Relaxed structures from a DFT study of Ni at the Σ7 (321)[-111] symmetric tilt grain boundary in fcc Rh

They can include metastable forms and reference structures, such as a clean host or a free molecule. Learned potentials proposed many of the starting structures, and made any amorphous part.

A slab (1 Ni and 144 Rh atoms, net moment 12.8 μB), relaxed in r2SCAN with the first 24 atoms held:
145
Lattice="8.7772 -4.1051 0 2.1943 8.2103 0 0 0 36.84" pbc="T T F"
Rh 3.808 -0.15 16.514
Rh 1.614 3.955 16.514
Rh 8.196 3.955 16.514
Rh 6.025 -1.67 17.04
Rh 3.83 2.435 17.04
Rh 10.413 2.435 17.04
Rh 8.342 -2.913 17.57
Rh 6.148 1.192 17.57
Rh 3.953 5.297 17.57
Rh 1.571 -0.426 17.893
Rh 8.153 -0.427 17.893
Rh 5.959 3.678 17.893
Rh 4.862 -0.426 18.942
Rh 2.667 3.678 18.942
Rh 9.25 3.678 18.942
Rh 2.856 1.192 19.265
Rh 9.439 1.192 19.265
Rh 7.245 5.297 19.265
Rh 9.316 -1.67 19.795
Rh 7.122 2.435 19.795
Rh 4.927 6.54 19.795
Rh 0.517 -0.15 20.321
Rh 7.099 -0.15 20.321
Rh 4.905 3.955 20.321
Rh 1.697 0.466 6.492
Rh 8.28 0.466 6.492
Rh 6.085 4.571 6.492
Rh 3.847 -1.026 6.951
Rh 1.652 3.08 6.951
Rh 8.235 3.08 6.951
Rh 6.038 -2.503 7.415
Rh 3.844 1.602 7.415
Rh 1.649 5.707 7.415
Rh 6.043 0.14 7.868
Rh 3.848 4.245 7.868
Rh 10.431 4.245 7.868
Rh 8.214 -1.349 8.345
Rh 6.02 2.756 8.345
Rh 3.826 6.862 8.345
Rh 1.636 1.313 8.911
Rh 8.219 1.312 8.911
Rh 6.024 5.418 8.911
Rh 3.849 -0.137 9.418
Rh 1.655 3.968 9.418
Rh 8.238 3.968 9.418
Rh 6.048 -1.598 9.921
Rh 3.854 2.507 9.921
Rh 10.436 2.507 9.921
Rh 8.238 -3.061 10.416
Rh 6.044 1.044 10.416
Rh 3.849 5.149 10.416
Rh 1.642 -0.428 10.938
Rh 8.225 -0.428 10.938
Rh 6.031 3.677 10.938
Rh 1.642 2.211 11.424
Rh 8.225 2.211 11.424
Rh 6.031 6.316 11.424
Rh 3.842 0.738 11.919
Rh 1.648 4.843 11.919
Rh 8.231 4.844 11.919
Rh 6.029 -0.746 12.453
Rh 3.835 3.359 12.453
Rh 10.417 3.359 12.453
Rh 8.235 -2.213 12.944
Rh 6.04 1.893 12.944
Rh 3.846 5.998 12.944
Rh 1.652 0.436 13.453
Rh 8.235 0.436 13.453
Rh 6.04 4.541 13.453
Rh 3.846 -1.023 13.972
Rh 1.652 3.082 13.972
Rh 8.235 3.082 13.973
Rh 6.038 -2.489 14.482
Rh 3.843 1.616 14.482
Rh 1.649 5.722 14.482
Rh 6.024 0.14 15.004
Rh 3.83 4.245 15.004
Rh 10.412 4.245 15.004
Rh 8.221 -1.333 15.466
Rh 6.027 2.773 15.466
Rh 3.833 6.878 15.466
Rh 1.653 1.333 15.987
Rh 8.236 1.332 15.987
Rh 6.041 5.438 15.987
Rh 7.138 -2.772 20.847
Rh 4.944 1.333 20.849
Rh 2.75 5.438 20.85
Rh 4.93 -1.331 21.369
Rh 2.735 2.773 21.368
Rh 9.318 2.771 21.369
Rh 2.733 0.139 21.831
Rh 9.315 0.14 21.833
Rh 7.12 4.245 21.833
Rh 0.552 1.616 22.353
Rh 7.133 1.616 22.355
Rh 4.941 5.721 22.354
Rh 7.137 -1.022 22.867
Rh 4.943 3.082 22.863
Rh 2.749 7.186 22.862
Rh 4.943 0.436 23.386
Rh 2.749 4.54 23.383
Rh 9.332 4.547 23.372
Rh 4.942 -2.211 23.893
Rh 2.748 1.893 23.891
Rh 9.332 1.894 23.889
Rh 2.738 -0.748 24.382
Rh 9.321 -0.747 24.381
Rh 7.126 3.362 24.383
Rh 0.553 0.734 24.905
Rh 7.132 0.738 24.922
Rh 4.939 4.843 24.918
Rh 7.128 -1.893 25.411
Rh 4.932 2.211 25.413
Rh 2.737 6.314 25.415
Rh 4.932 -0.426 25.903
Rh 2.737 3.674 25.9
Rh 9.323 3.682 25.884
Rh 2.746 1.042 26.418
Rh 9.333 1.036 26.414
Rh 7.14 5.15 26.428
Rh 9.339 -1.601 26.916
Rh 7.141 2.506 26.918
Rh 4.949 6.614 26.918
Rh 0.562 -0.132 27.412
Rh 7.14 -0.133 27.436
Rh 4.944 3.966 27.421
Rh 7.119 -2.782 27.93
Rh 4.933 1.318 27.924
Rh 2.74 5.412 27.92
Rh 9.315 2.779 28.423
Rh 4.921 -1.342 28.495
Rh 2.733 2.754 28.503
Rh 2.756 0.145 28.971
Rh 9.325 0.114 28.983
Rh 7.131 4.254 28.972
Rh 0.537 1.593 29.423
Rh 4.932 5.702 29.424
Rh 7.163 1.623 29.489
Rh 7.128 -1.032 29.902
Rh 4.955 3.078 29.886
Rh 2.755 7.188 29.904
Rh 4.998 0.47 30.343
Rh 9.365 4.519 30.359
Rh 2.761 4.592 30.353
Ni 9.419 1.941 30.71

A slab (1 Ni and 143 Rh atoms, net moment 12.7 μB), relaxed in r2SCAN with the first 24 atoms held:
144
Lattice="8.7772 -4.1051 0 2.1943 8.2103 0 0 0 36.84" pbc="T T F"
Rh 3.808 -0.15 16.514
Rh 1.614 3.955 16.514
Rh 8.196 3.955 16.514
Rh 6.025 -1.67 17.04
Rh 3.83 2.435 17.04
Rh 10.413 2.435 17.04
Rh 8.342 -2.913 17.57
Rh 6.148 1.192 17.57
Rh 3.953 5.297 17.57
Rh 1.571 -0.426 17.893
Rh 8.153 -0.427 17.893
Rh 5.959 3.678 17.893
Rh 4.862 -0.426 18.942
Rh 2.667 3.678 18.942
Rh 9.25 3.678 18.942
Rh 2.856 1.192 19.265
Rh 9.439 1.192 19.265
Rh 7.245 5.297 19.265
Rh 9.316 -1.67 19.795
Rh 7.122 2.435 19.795
Rh 4.927 6.54 19.795
Rh 0.517 -0.15 20.321
Rh 7.099 -0.15 20.321
Rh 4.905 3.955 20.321
Rh 1.696 0.467 6.493
Rh 8.279 0.467 6.493
Rh 6.085 4.572 6.493
Rh 3.846 -1.025 6.951
Rh 1.652 3.08 6.951
Rh 8.235 3.08 6.951
Rh 6.037 -2.503 7.415
Rh 3.843 1.603 7.415
Rh 1.648 5.708 7.415
Rh 6.042 0.14 7.869
Rh 3.848 4.245 7.869
Rh 10.43 4.245 7.869
Rh 8.213 -1.349 8.345
Rh 6.019 2.757 8.345
Rh 3.825 6.862 8.345
Rh 1.635 1.313 8.911
Rh 8.218 1.313 8.911
Rh 6.024 5.418 8.911
Rh 3.849 -0.137 9.418
Rh 1.655 3.968 9.418
Rh 8.237 3.968 9.418
Rh 6.047 -1.597 9.922
Rh 3.853 2.508 9.922
Rh 10.436 2.508 9.922
Rh 8.237 -3.061 10.416
Rh 6.043 1.044 10.416
Rh 3.849 5.149 10.416
Rh 1.642 -0.428 10.938
Rh 8.225 -0.428 10.939
Rh 6.03 3.677 10.939
Rh 1.642 2.211 11.424
Rh 8.225 2.211 11.424
Rh 6.03 6.316 11.424
Rh 3.842 0.739 11.919
Rh 1.647 4.844 11.919
Rh 8.23 4.844 11.919
Rh 6.028 -0.746 12.454
Rh 3.834 3.359 12.453
Rh 10.417 3.359 12.454
Rh 8.234 -2.212 12.944
Rh 6.04 1.893 12.944
Rh 3.846 5.998 12.944
Rh 1.652 0.436 13.453
Rh 8.234 0.436 13.453
Rh 6.04 4.541 13.453
Rh 3.846 -1.023 13.973
Rh 1.652 3.082 13.972
Rh 8.235 3.082 13.973
Rh 6.037 -2.489 14.482
Rh 3.843 1.617 14.482
Rh 1.649 5.722 14.482
Rh 6.024 0.141 15.004
Rh 3.83 4.246 15.004
Rh 10.412 4.246 15.004
Rh 8.221 -1.332 15.466
Rh 6.027 2.773 15.466
Rh 3.832 6.878 15.466
Rh 1.653 1.333 15.987
Rh 8.236 1.333 15.987
Rh 6.041 5.438 15.987
Rh 7.139 -2.773 20.848
Rh 4.944 1.333 20.847
Rh 2.75 5.437 20.848
Rh 4.929 -1.332 21.369
Rh 2.736 2.774 21.369
Rh 9.318 2.773 21.369
Rh 2.733 0.141 21.831
Rh 9.315 0.14 21.832
Rh 7.12 4.246 21.831
Rh 0.552 1.617 22.353
Rh 7.134 1.618 22.351
Rh 4.941 5.723 22.354
Rh 7.138 -1.023 22.861
Rh 4.942 3.083 22.863
Rh 2.749 7.188 22.863
Rh 4.943 0.437 23.38
Rh 2.748 4.54 23.383
Rh 9.331 4.541 23.382
Rh 4.943 -2.212 23.89
Rh 2.748 1.893 23.89
Rh 9.329 1.892 23.891
Rh 2.74 -0.743 24.386
Rh 9.321 -0.744 24.385
Rh 7.124 3.359 24.381
Rh 0.55 0.741 24.919
Rh 7.132 0.74 24.912
Rh 4.938 4.845 24.916
Rh 7.128 -1.896 25.407
Rh 4.931 2.212 25.413
Rh 2.74 6.322 25.394
Rh 4.938 -0.426 25.896
Rh 2.74 3.678 25.901
Rh 9.323 3.675 25.897
Rh 2.75 1.037 26.416
Rh 9.337 1.044 26.424
Rh 7.14 5.149 26.418
Rh 9.34 -1.591 26.916
Rh 7.145 2.505 26.914
Rh 4.949 6.612 26.916
Rh 0.559 -0.142 27.422
Rh 7.129 -0.142 27.409
Rh 4.944 3.971 27.422
Rh 7.124 -2.793 27.922
Rh 4.923 1.316 27.927
Rh 2.732 5.418 27.932
Rh 4.926 -1.346 28.486
Rh 2.73 2.763 28.496
Rh 9.312 2.755 28.485
Rh 2.748 0.137 28.973
Rh 9.343 0.137 28.968
Rh 7.138 4.246 28.967
Rh 0.554 1.617 29.418
Rh 7.142 1.597 29.418
Rh 4.938 5.709 29.42
Rh 7.139 -1.027 29.88
Rh 4.95 3.079 29.877
Rh 2.747 7.186 29.879
Ni 2.836 4.574 30.215
Rh 4.991 0.464 30.34
Rh 9.378 4.572 30.338

A slab (1 Ni and 143 Rh atoms, net moment 11.1 μB), relaxed in r2SCAN with the first 24 atoms held:
144
Lattice="8.7772 -4.1051 0 2.1943 8.2103 0 0 0 36.84" pbc="T T F"
Rh 3.808 -0.15 16.514
Rh 1.614 3.955 16.514
Rh 8.196 3.955 16.514
Rh 6.025 -1.67 17.04
Rh 3.83 2.435 17.04
Rh 10.413 2.435 17.04
Rh 8.342 -2.913 17.57
Rh 6.148 1.192 17.57
Rh 3.953 5.297 17.57
Rh 1.571 -0.426 17.893
Rh 8.153 -0.427 17.893
Rh 5.959 3.678 17.893
Rh 4.862 -0.426 18.942
Rh 2.667 3.678 18.942
Rh 9.25 3.678 18.942
Rh 2.856 1.192 19.265
Rh 9.439 1.192 19.265
Rh 7.245 5.297 19.265
Rh 9.316 -1.67 19.795
Rh 7.122 2.435 19.795
Rh 4.927 6.54 19.795
Rh 0.517 -0.15 20.321
Rh 7.099 -0.15 20.321
Rh 4.905 3.955 20.321
Ni 3.933 6.047 6.125
Rh 1.685 0.414 6.476
Rh 8.289 0.47 6.492
Rh 6.052 4.592 6.481
Rh 3.852 -1.023 6.931
Rh 1.641 3.073 6.933
Rh 8.246 3.079 6.949
Rh 1.677 5.728 7.347
Rh 6.029 -2.508 7.412
Rh 3.829 1.593 7.412
Rh 6.047 0.145 7.864
Rh 3.839 4.219 7.852
Rh 10.422 4.254 7.863
Rh 8.212 -1.342 8.34
Rh 6.024 2.754 8.332
Rh 3.829 6.885 8.412
Rh 1.633 1.323 8.905
Rh 8.224 1.318 8.911
Rh 6.031 5.412 8.915
Rh 3.853 -0.132 9.423
Rh 1.654 3.972 9.399
Rh 8.236 3.966 9.414
Rh 6.046 -1.596 9.917
Rh 3.853 2.505 9.918
Rh 10.433 2.506 9.917
Rh 8.237 -3.06 10.407
Rh 6.038 1.042 10.417
Rh 3.848 5.141 10.421
Rh 8.223 -0.426 10.932
Rh 6.029 3.674 10.935
Rh 1.643 -0.423 10.951
Rh 1.642 2.212 11.424
Rh 8.224 2.211 11.422
Rh 6.028 6.314 11.42
Rh 3.845 0.734 11.929
Rh 1.646 4.843 11.913
Rh 8.23 4.843 11.917
Rh 6.03 -0.748 12.453
Rh 3.835 3.358 12.453
Rh 10.418 3.362 12.453
Rh 8.234 -2.211 12.942
Rh 6.04 1.892 12.944
Rh 3.846 6 12.947
Rh 8.234 0.436 13.449
Rh 1.652 0.441 13.463
Rh 6.04 4.54 13.452
Rh 3.846 -1.025 13.973
Rh 1.651 3.083 13.968
Rh 8.234 3.082 13.972
Rh 6.038 -2.49 14.481
Rh 3.843 1.616 14.482
Rh 1.648 5.721 14.479
Rh 6.024 0.139 15.005
Rh 3.829 4.245 15.002
Rh 10.412 4.245 15.002
Rh 8.221 -1.331 15.466
Rh 6.026 2.772 15.467
Rh 3.832 6.877 15.466
Rh 1.652 1.333 15.988
Rh 8.235 1.332 15.986
Rh 6.041 5.438 15.986
Rh 7.139 -2.772 20.847
Rh 4.944 1.333 20.848
Rh 2.75 5.438 20.848
Rh 4.928 -1.331 21.369
Rh 2.736 2.774 21.369
Rh 9.32 2.774 21.367
Rh 2.732 0.142 21.833
Rh 9.316 0.141 21.829
Rh 7.12 4.247 21.83
Rh 0.553 1.617 22.347
Rh 7.134 1.618 22.35
Rh 4.94 5.726 22.355
Rh 7.137 -1.023 22.858
Rh 4.942 3.084 22.863
Rh 2.749 7.183 22.874
Rh 4.943 0.437 23.381
Rh 2.748 4.538 23.386
Rh 9.331 4.54 23.379
Rh 4.941 -2.212 23.89
Rh 2.748 1.894 23.891
Rh 9.327 1.888 23.889
Rh 2.738 -0.737 24.398
Rh 9.322 -0.744 24.379
Rh 7.124 3.36 24.38
Rh 0.55 0.742 24.918
Rh 7.131 0.74 24.91
Rh 4.938 4.848 24.913
Rh 7.13 -1.897 25.401
Rh 4.933 2.216 25.412
Rh 2.739 6.317 25.407
Rh 4.942 -0.424 25.899
Rh 2.742 3.685 25.905
Rh 9.323 3.674 25.887
Rh 2.751 1.04 26.418
Rh 9.339 1.045 26.421
Rh 7.139 5.148 26.415
Rh 9.34 -1.592 26.899
Rh 7.15 2.507 26.911
Rh 4.944 6.608 26.923
Rh 0.561 -0.147 27.413
Rh 7.123 -0.148 27.407
Rh 4.937 3.977 27.423
Rh 7.124 -2.8 27.914
Rh 4.922 1.316 27.919
Rh 2.728 5.394 27.997
Rh 4.92 -1.351 28.481
Rh 2.741 2.794 28.478
Rh 9.326 2.753 28.476
Rh 9.317 0.123 28.912
Rh 2.758 0.15 28.975
Rh 7.144 4.251 28.967
Rh 0.562 1.625 29.397
Rh 7.142 1.599 29.414
Rh 4.92 5.694 29.401
Rh 4.995 3.065 29.849
Rh 2.775 7.24 29.845
Rh 7.134 -1.029 29.874
Rh 4.993 0.464 30.331
Rh 9.383 4.582 30.332

A slab (1 Ni and 143 Rh atoms, net moment 15.1 μB), relaxed in r2SCAN with the first 24 atoms held:
144
Lattice="8.7772 -4.1051 0 2.1943 8.2103 0 0 0 36.84" pbc="T T F"
Rh 3.808 -0.15 16.514
Rh 1.614 3.955 16.514
Rh 8.196 3.955 16.514
Rh 6.025 -1.67 17.04
Rh 3.83 2.435 17.04
Rh 10.413 2.435 17.04
Rh 8.342 -2.913 17.57
Rh 6.148 1.192 17.57
Rh 3.953 5.297 17.57
Rh 1.571 -0.426 17.893
Rh 8.153 -0.427 17.893
Rh 5.959 3.678 17.893
Rh 4.862 -0.426 18.942
Rh 2.667 3.678 18.942
Rh 9.25 3.678 18.942
Rh 2.856 1.192 19.265
Rh 9.439 1.192 19.265
Rh 7.245 5.297 19.265
Rh 9.316 -1.67 19.795
Rh 7.122 2.435 19.795
Rh 4.927 6.54 19.795
Rh 0.517 -0.15 20.321
Rh 7.099 -0.15 20.321
Rh 4.905 3.955 20.321
Rh 1.699 0.466 6.493
Rh 8.282 0.466 6.493
Rh 6.088 4.571 6.493
Rh 3.849 -1.026 6.952
Rh 1.655 3.079 6.952
Rh 8.237 3.079 6.952
Rh 6.04 -2.503 7.415
Rh 3.846 1.602 7.415
Rh 1.651 5.707 7.415
Rh 6.045 0.139 7.869
Rh 3.85 4.244 7.869
Rh 10.433 4.244 7.869
Rh 8.216 -1.349 8.345
Rh 6.022 2.756 8.345
Rh 3.828 6.861 8.345
Rh 1.638 1.312 8.911
Rh 8.221 1.312 8.911
Rh 6.027 5.417 8.911
Rh 3.851 -0.138 9.418
Rh 1.657 3.967 9.418
Rh 8.24 3.967 9.418
Rh 6.05 -1.598 9.922
Rh 3.855 2.507 9.922
Rh 10.438 2.507 9.922
Rh 8.24 -3.062 10.416
Rh 6.045 1.043 10.416
Rh 3.851 5.148 10.416
Rh 1.644 -0.428 10.939
Rh 8.227 -0.428 10.939
Rh 6.033 3.677 10.939
Rh 1.644 2.21 11.424
Rh 8.227 2.21 11.424
Rh 6.032 6.315 11.424
Rh 3.844 0.738 11.919
Rh 1.649 4.843 11.919
Rh 8.232 4.843 11.92
Rh 6.03 -0.746 12.454
Rh 3.836 3.359 12.454
Rh 10.419 3.359 12.454
Rh 8.236 -2.213 12.944
Rh 6.041 1.892 12.945
Rh 3.847 5.997 12.944
Rh 1.653 0.435 13.453
Rh 8.236 0.436 13.453
Rh 6.042 4.541 13.453
Rh 3.847 -1.023 13.973
Rh 1.653 3.082 13.972
Rh 8.236 3.082 13.973
Rh 6.038 -2.489 14.482
Rh 3.844 1.616 14.482
Rh 1.65 5.721 14.482
Rh 6.025 0.14 15.004
Rh 3.83 4.245 15.004
Rh 10.413 4.245 15.004
Rh 8.222 -1.333 15.466
Rh 6.027 2.773 15.466
Rh 3.833 6.878 15.466
Rh 1.653 1.332 15.987
Rh 8.236 1.332 15.987
Rh 6.042 5.438 15.988
Rh 7.138 -2.77 20.845
Rh 4.943 1.331 20.848
Rh 2.75 5.438 20.848
Rh 4.931 -1.332 21.37
Rh 2.735 2.771 21.369
Rh 9.319 2.778 21.373
Rh 2.731 0.139 21.831
Rh 9.314 0.141 21.831
Rh 7.12 4.246 21.828
Rh 0.549 1.618 22.352
Rh 7.136 1.617 22.35
Rh 4.941 5.72 22.351
Rh 7.136 -1.023 22.864
Rh 4.944 3.079 22.862
Rh 2.752 7.186 22.864
Rh 4.944 0.432 23.386
Rh 2.747 4.538 23.382
Rh 9.331 4.54 23.381
Rh 4.944 -2.211 23.89
Rh 2.749 1.89 23.891
Rh 9.33 1.888 23.892
Rh 2.735 -0.75 24.383
Rh 9.314 -0.746 24.383
Rh 7.128 3.358 24.379
Rh 0.549 0.74 24.914
Rh 7.132 0.733 24.927
Rh 4.941 4.841 24.912
Rh 7.128 -1.886 25.416
Rh 4.939 2.205 25.408
Rh 2.737 6.314 25.408
Rh 4.946 -0.433 25.908
Rh 2.738 3.674 25.896
Rh 9.322 3.675 25.891
Rh 2.753 1.042 26.415
Rh 9.32 1.036 26.42
Rh 7.144 5.148 26.413
Rh 9.326 -1.589 26.909
Rh 7.146 2.499 26.911
Rh 4.952 6.611 26.91
Rh 0.562 -0.14 27.407
Ni 7.138 -0.14 27.407
Rh 4.947 3.966 27.415
Rh 7.125 -2.784 27.91
Rh 4.941 1.304 27.913
Rh 2.732 5.415 27.917
Rh 4.934 -1.346 28.48
Rh 2.731 2.753 28.484
Rh 9.314 2.757 28.477
Rh 9.321 0.139 28.947
Rh 2.753 0.139 28.956
Rh 7.143 4.241 28.965
Rh 0.551 1.601 29.405
Rh 7.143 1.565 29.371
Rh 4.952 5.706 29.415
Rh 7.144 -1.013 29.814
Rh 4.95 3.071 29.876
Rh 2.752 7.186 29.874
Rh 4.987 0.472 30.334
Rh 2.805 4.574 30.332
Rh 9.375 4.576 30.327

A slab (1 Ni and 143 Rh atoms, net moment 15.4 μB), relaxed in r2SCAN with the first 24 atoms held:
144
Lattice="8.7772 -4.1051 0 2.1943 8.2103 0 0 0 36.84" pbc="T T F"
Rh 3.808 -0.15 16.514
Rh 1.614 3.955 16.514
Rh 8.196 3.955 16.514
Rh 6.025 -1.67 17.04
Rh 3.83 2.435 17.04
Rh 10.413 2.435 17.04
Rh 8.342 -2.913 17.57
Rh 6.148 1.192 17.57
Rh 3.953 5.297 17.57
Rh 1.571 -0.426 17.893
Rh 8.153 -0.427 17.893
Rh 5.959 3.678 17.893
Rh 4.862 -0.426 18.942
Rh 2.667 3.678 18.942
Rh 9.25 3.678 18.942
Rh 2.856 1.192 19.265
Rh 9.439 1.192 19.265
Rh 7.245 5.297 19.265
Rh 9.316 -1.67 19.795
Rh 7.122 2.435 19.795
Rh 4.927 6.54 19.795
Rh 0.517 -0.15 20.321
Rh 7.099 -0.15 20.321
Rh 4.905 3.955 20.321
Rh 1.696 0.467 6.492
Rh 8.279 0.467 6.492
Rh 6.085 4.572 6.492
Rh 3.846 -1.025 6.951
Rh 1.652 3.08 6.951
Rh 8.235 3.08 6.951
Rh 6.037 -2.503 7.414
Rh 3.843 1.602 7.414
Rh 1.648 5.708 7.414
Rh 6.042 0.14 7.868
Rh 3.848 4.245 7.868
Rh 10.43 4.245 7.868
Rh 8.214 -1.349 8.345
Rh 6.019 2.757 8.345
Rh 3.825 6.862 8.345
Rh 1.635 1.313 8.91
Rh 8.218 1.313 8.91
Rh 6.024 5.418 8.91
Rh 3.849 -0.137 9.418
Rh 1.654 3.968 9.418
Rh 8.237 3.968 9.418
Rh 6.047 -1.598 9.921
Rh 3.853 2.508 9.921
Rh 10.436 2.508 9.921
Rh 8.237 -3.061 10.416
Rh 6.043 1.044 10.416
Rh 3.849 5.149 10.416
Rh 1.642 -0.428 10.938
Rh 8.225 -0.428 10.938
Rh 6.03 3.677 10.938
Rh 1.642 2.211 11.424
Rh 8.225 2.211 11.424
Rh 6.03 6.316 11.424
Rh 3.842 0.739 11.919
Rh 1.647 4.844 11.919
Rh 8.23 4.844 11.919
Rh 6.029 -0.746 12.453
Rh 3.834 3.359 12.453
Rh 10.417 3.359 12.453
Rh 8.234 -2.212 12.944
Rh 6.04 1.893 12.944
Rh 3.846 5.998 12.944
Rh 1.652 0.436 13.453
Rh 8.234 0.436 13.453
Rh 6.04 4.541 13.453
Rh 3.846 -1.023 13.972
Rh 1.652 3.082 13.972
Rh 8.234 3.082 13.972
Rh 6.037 -2.489 14.482
Rh 3.843 1.617 14.482
Rh 1.649 5.722 14.482
Rh 6.024 0.141 15.004
Rh 3.829 4.246 15.004
Rh 10.412 4.246 15.004
Rh 8.221 -1.332 15.466
Rh 6.026 2.773 15.466
Rh 3.832 6.878 15.466
Rh 1.653 1.333 15.987
Rh 8.236 1.333 15.987
Rh 6.041 5.438 15.987
Rh 7.137 -2.773 20.846
Rh 4.944 1.333 20.847
Rh 2.75 5.439 20.846
Rh 4.928 -1.332 21.369
Rh 2.734 2.774 21.368
Rh 9.316 2.772 21.368
Rh 2.733 0.146 21.836
Rh 9.315 0.142 21.833
Rh 7.12 4.245 21.83
Rh 0.55 1.618 22.35
Rh 7.133 1.616 22.351
Rh 4.939 5.723 22.353
Rh 7.137 -1.025 22.859
Rh 4.94 3.084 22.862
Rh 2.748 7.187 22.863
Rh 4.948 0.436 23.383
Rh 2.746 4.541 23.385
Rh 9.331 4.539 23.381
Rh 4.942 -2.215 23.89
Rh 2.748 1.893 23.89
Rh 9.332 1.89 23.893
Rh 2.737 -0.747 24.381
Rh 9.322 -0.743 24.382
Rh 7.125 3.357 24.38
Rh 0.551 0.739 24.911
Rh 7.13 0.735 24.914
Rh 4.933 4.844 24.915
Rh 7.128 -1.896 25.406
Rh 4.93 2.213 25.408
Rh 2.737 6.313 25.42
Rh 4.93 -0.43 25.896
Rh 2.738 3.688 25.91
Rh 9.325 3.671 25.894
Rh 2.75 1.044 26.41
Rh 9.343 1.041 26.434
Rh 7.139 5.147 26.419
Rh 9.339 -1.592 26.909
Rh 7.143 2.506 26.909
Rh 4.938 6.608 26.91
Rh 0.557 -0.144 27.411
Rh 7.137 -0.14 27.413
Rh 4.933 3.974 27.411
Rh 7.122 -2.791 27.922
Rh 4.93 1.314 27.915
Ni 2.744 5.433 27.913
Rh 4.92 -1.351 28.49
Rh 2.733 2.768 28.474
Rh 9.317 2.755 28.471
Rh 2.75 0.143 28.953
Rh 9.341 0.147 28.959
Rh 7.14 4.241 28.964
Rh 0.556 1.599 29.415
Rh 7.141 1.602 29.412
Rh 4.916 5.705 29.383
Rh 2.745 7.154 29.837
Rh 7.144 -1.026 29.876
Rh 4.941 3.08 29.871
Rh 4.988 0.47 30.335
Rh 2.769 4.599 30.268
Rh 9.384 4.557 30.334

A slab (1 Ni and 143 Rh atoms, net moment 14.7 μB), relaxed in r2SCAN with the first 24 atoms held:
144
Lattice="8.7772 -4.1051 0 2.1943 8.2103 0 0 0 36.84" pbc="T T F"
Rh 3.808 -0.15 16.514
Rh 1.614 3.955 16.514
Rh 8.196 3.955 16.514
Rh 6.025 -1.67 17.04
Rh 3.83 2.435 17.04
Rh 10.413 2.435 17.04
Rh 8.342 -2.913 17.57
Rh 6.148 1.192 17.57
Rh 3.953 5.297 17.57
Rh 1.571 -0.426 17.893
Rh 8.153 -0.427 17.893
Rh 5.959 3.678 17.893
Rh 4.862 -0.426 18.942
Rh 2.667 3.678 18.942
Rh 9.25 3.678 18.942
Rh 2.856 1.192 19.265
Rh 9.439 1.192 19.265
Rh 7.245 5.297 19.265
Rh 9.316 -1.67 19.795
Rh 7.122 2.435 19.795
Rh 4.927 6.54 19.795
Rh 0.517 -0.15 20.321
Rh 7.099 -0.15 20.321
Rh 4.905 3.955 20.321
Rh 1.696 0.467 6.492
Rh 8.279 0.467 6.492
Rh 6.084 4.572 6.492
Rh 3.846 -1.025 6.951
Rh 1.652 3.08 6.951
Rh 8.234 3.08 6.951
Rh 6.037 -2.503 7.415
Rh 3.843 1.603 7.415
Rh 1.648 5.708 7.415
Rh 6.042 0.14 7.868
Rh 3.847 4.245 7.868
Rh 10.43 4.245 7.868
Rh 8.213 -1.349 8.345
Rh 6.019 2.757 8.345
Rh 3.825 6.862 8.345
Rh 1.635 1.313 8.911
Rh 8.218 1.313 8.91
Rh 6.024 5.418 8.911
Rh 3.849 -0.137 9.418
Rh 1.654 3.968 9.418
Rh 8.237 3.968 9.418
Rh 6.047 -1.597 9.921
Rh 3.853 2.508 9.921
Rh 10.435 2.508 9.921
Rh 8.237 -3.061 10.416
Rh 6.043 1.044 10.416
Rh 3.848 5.149 10.416
Rh 1.642 -0.428 10.938
Rh 8.224 -0.428 10.938
Rh 6.03 3.677 10.938
Rh 1.642 2.211 11.424
Rh 8.225 2.211 11.424
Rh 6.03 6.316 11.424
Rh 3.842 0.739 11.919
Rh 1.647 4.844 11.919
Rh 8.23 4.844 11.919
Rh 6.028 -0.746 12.453
Rh 3.834 3.36 12.453
Rh 10.417 3.359 12.453
Rh 8.234 -2.212 12.944
Rh 6.04 1.893 12.944
Rh 3.845 5.998 12.944
Rh 1.651 0.436 13.453
Rh 8.234 0.436 13.453
Rh 6.04 4.541 13.453
Rh 3.846 -1.023 13.972
Rh 1.652 3.082 13.972
Rh 8.234 3.082 13.972
Rh 6.037 -2.489 14.482
Rh 3.843 1.617 14.482
Rh 1.649 5.722 14.482
Rh 6.024 0.141 15.004
Rh 3.829 4.246 15.004
Rh 10.412 4.245 15.004
Rh 8.221 -1.332 15.466
Rh 6.026 2.773 15.466
Rh 3.832 6.878 15.466
Rh 1.653 1.333 15.987
Rh 8.236 1.333 15.987
Rh 6.041 5.438 15.987
Rh 7.138 -2.772 20.848
Rh 4.944 1.334 20.849
Rh 2.75 5.437 20.85
Rh 4.928 -1.331 21.368
Rh 2.736 2.775 21.37
Rh 9.317 2.773 21.369
Rh 2.732 0.142 21.831
Rh 9.315 0.139 21.834
Rh 7.12 4.246 21.831
Rh 0.551 1.617 22.352
Rh 7.133 1.617 22.353
Rh 4.94 5.723 22.353
Rh 7.134 -1.023 22.86
Rh 4.942 3.084 22.864
Rh 2.748 7.189 22.861
Rh 4.941 0.437 23.382
Rh 2.751 4.545 23.387
Rh 9.332 4.542 23.383
Rh 4.942 -2.212 23.89
Rh 2.748 1.896 23.892
Rh 9.331 1.894 23.89
Rh 2.736 -0.744 24.381
Rh 9.321 -0.742 24.375
Rh 7.127 3.358 24.38
Rh 0.551 0.74 24.915
Rh 7.133 0.738 24.914
Rh 4.945 4.845 24.919
Rh 7.128 -1.894 25.408
Rh 4.934 2.211 25.413
Rh 2.741 6.31 25.405
Rh 4.932 -0.429 25.897
Rh 2.74 3.676 25.904
Rh 9.325 3.677 25.895
Rh 2.749 1.047 26.419
Rh 9.337 1.04 26.418
Rh 7.134 5.145 26.419
Rh 9.334 -1.609 26.92
Rh 7.147 2.507 26.915
Rh 4.948 6.616 26.916
Rh 0.555 -0.128 27.416
Rh 7.142 -0.14 27.414
Rh 4.945 3.971 27.425
Rh 7.125 -2.794 27.912
Rh 4.926 1.313 27.925
Rh 2.732 5.425 27.926
Rh 4.923 -1.35 28.493
Rh 2.713 2.746 28.502
Rh 9.313 2.759 28.491
Rh 2.745 0.149 28.958
Rh 9.332 0.113 28.963
Rh 7.149 4.246 28.971
Ni 0.567 1.612 29.383
Rh 7.139 1.599 29.416
Rh 4.939 5.716 29.423
Rh 7.162 -1.047 29.88
Rh 4.943 3.073 29.889
Rh 2.749 7.216 29.873
Rh 5.001 0.464 30.344
Rh 2.801 4.572 30.339
Rh 9.461 4.617 30.323
